## cubic perovskite cesium lead triiodide
DFT (PBE) results
hole eff. mass (directional harmonic avg.): 0.154 m_0